DFT (LDA) predicts that PbSnS$_3$ in No. 160 has a volume of 22.5 Å³ per atom.